Calculated properties

interstitial O in amorphous In-Ga-Zn oxide (In:Ga:Zn = 1:2:1), at a site where it rests at charge 0 as a peroxide ion, with O bonded to Ga at 1.91 Å, Ga at 2.11 Å, and O bonded to Ga at 1.95 Å, Zn at 2.03 Å | DFT-HSE06 (remark: a learned potential made the glass; not checked against measurements, and a related check on crystals missed; a single hole may be bound too weakly; one site in one model; includes a lasting rearrangement of the glass) | effective correlation energy U -1.10 eV
V_O centre in the near-interface region of the SiO₂/4H-SiC(112̄0) system, site with 1 C and 1 Si neighbors in amorphous SiO₂, 0.6 Å away from interface 2 | HISS (remark: one site in one model; the same calculation in HSE06 missed its lab check) | effective U for charge state +1 1.93 eV
Si dangling bond (backed by three N) near the interface of SiO2 on Si3N4 (model 2), 2.3 angstroms inside the Si3N4 (amorphous) from interface 1 | HISS (remark: one site in one model; the same calculation in HSE06 missed its lab check) | effective U for charge state 0 1.51 eV
near-interface C dangling bond backed by three Si, Al2O3 on 4H-SiC(0001), at a depth of 1.1 Å in 4H-SiC, measured from interface 2 between its C face (000-1) and Al2O3 | DFT-HSE06 (remark: one site in one model; this method failed its lab check) | effective U for charge state 0 1.38 eV
SiO2 on Si0.75Ge0.25(001) strained to Si, Si dangling bond (backed by two Si and one Ge, a centre of the Pb family) near the interface, 0.9 Å into the Si0.75Ge0.25 from interface 1 | TASK (remark: one site in one model; the same calculation in HSE06 failed its lab check on Si and SiC) | effective U for charge state 0 0.80 eV
silicon vacancy (V_Si) in the vicinity of the Si(110)-SiO2 interface, 4.7 Å into Si from interface 1, 4-fold Si-coordinated site | DFT-HSE06 (remark: one site in one model; a nearby site is lower; a lower state of another sort isn't counted; this method missed its lab check) | effective U for charge state +1 0.07 eV | effective U for charge state 0 0.91 eV
N vacancy near the interface of pseudomorphic Al0.25Ga0.75N on GaN(0001), 1.6 Å into the Al0.25Ga0.75N from interface 2, the N face, (000-1), of GaN against Al0.25Ga0.75N, at a site bonded to 1 Al + 3 Ga | HISS (remark: one site in one model; the same calculation in HSE06 missed its lab check) | effective U for charge state +2 -0.06 eV | effective U for charge state +1 2.78 eV | effective U for charge state 0 0.17 eV
N_O defect in a-In-Ga-Zn-O with a cation ratio of In:Ga:Zn = 4:2:3, averaged over sites | DFT-r2SCAN (remark: a learned potential made the glass; not checked against measurements, and a related check on crystals missed; a single hole may be bound too weakly) | effective correlation energy U 0.29 eV